With r²SCAN+rVV10, we obtain for NiAs2S4 (space group C2/m) a formation energy from the elements of -0.25 eV/atom.

Calculations on Tc2Cu4Sr3O9 (space group Cmme) with r²SCAN+U yield a net magnetization of 0.00 μB/atom.

Calculations on CrAlPtSe4 (space group P-4m2) with r²SCAN+rVV10 yield a net magnetization of 0.21 μB/atom.

Calculations on Al4Cr4V3Nb (space group P-3m1) (double counting: fixed, bands: r2scan, kelvin: 600) with r²SCAN+DMFT at 600 K with a fixed double counting yield a proportion of states on the magnetic ions at the poorer edge of the DMFT band gap, defined as 0 if the gap is absent or set by a broad band of 0.00 %.

Calculations on GeS2 (space group P6222) with r²SCAN+rVV10 yield a ρ of 2.60 g/cm^3, an energy relative to competing phases of 318 meV/atom and a cohesion energy of 3.49 eV/atom. Experimentally, GeS2 (phase not stated) has a density of 3.01 g/cm³ and a cohesive energy of 3.63 eV per atom (heats of formation).

With r²SCAN+U+rVV10, we obtain for K4AgCuSiF12 (space group P2/m) a computed E_gap of 0.79 eV.

With r²SCAN+rVV10, we obtain for SrGePN3 (space group P21) a net magnetization of 0.00 μB/atom.

Calculations on half-Heusler CaLiAs with HSE06 yield a volume per atom of 24.5 Å³/atom.

With r2SCAN, we obtain for In3Ti4B2 (space group C2/m) a volume per atom of 16.0 Å³/atom.

With r²SCAN+rVV10, we obtain for Pb2F3 (space group P4/nmm) a formation energy from the elements of -2.14 eV/atom.

Calculations on CoZn2CaTe4 (space group Cm) with r2SCAN yield a formation energy from the elements of -0.71 eV/atom.

With r²SCAN+rVV10, we obtain for SnBe4S4 (space group Cm) a ρ of 3.30 g/cm^3, an energy relative to competing phases of 34 meV/atom, a cohesion energy of 4.55 eV/atom and a N(EF) of 0.05 per eV per atom.

With r2SCAN, we obtain for the (10-14) surface plane of α-CoNaO2 (without spin polarization) an ionization potential of 3.71 eV.

With r²SCAN+U, we obtain for MnSr3O5 (space group P4/mmm) a volume per atom of 13.9 Å³/atom.

Calculations on the (111) surface plane of Ga2Ni4Ca (space group P42/mnm) (without spin polarization) with r2SCAN yield an E_surf of 1.58 J m-2.

With r²SCAN+rVV10, we obtain for Zr(HPO4)F2 (space group C2/m) a net magnetization of 0.00 μB/atom.

Calculations on the (0001) surface plane of RaNaP (space group P-62m) with r2SCAN yield an E_surf of 0.67 J m-2.

Calculations on UPaLiO6 (space group C2/m) with r2SCAN yield an electronic dielectric permittivity εel (r2SCAN meta-GGA) of 5.93.

Calculations on Ga5Ge2 (space group Cmc21) with r2SCAN yield a net magnetization of 0.00 μB/atom.

With r²SCAN+rVV10, we obtain for NbInTe3 (space group Pnma) a net magnetization of 0.00 μB/atom.

Calculations on InRbGeCl6 (space group P-1) with the learned potential PET-MAD, at its own relaxed structure and not DFT's yield a mean atomic volume of the MLFF-optimized structure of 29.06 Å³/atom, an E_f (MLIP energies, MLIP-relaxed geometries) of -1.450 eV/atom and a machine-learned force field energy above the hull of competing phases at MLFF-optimised geometries of 13 meV/atom.

With r2SCAN, we obtain for Ru2BaO5 (space group Cmmm) a maximum local magnetic moment of 0.82 μB, a spontaneous magnetization of 0.00 T and a FM stabilisation energy against the most favourable competing order of -142 meV per magnetic atom.

Calculations on BaAcGe3 (space group I-42d) with r2SCAN yield a net magnetization of 0.00 μB/atom.

With r²SCAN+rVV10, we obtain for BiNi2Mn (space group P21/m) (remark: the magnetic order is undecided) a maximum local magnetic moment of 3.64 μB, a spontaneous magnetization of 0.84 T, a magnitude of the spin polarisation of the Fermi-level density of states of 7 % and a FM stabilisation energy against the most favourable competing order of 0.0 meV per magnetic atom.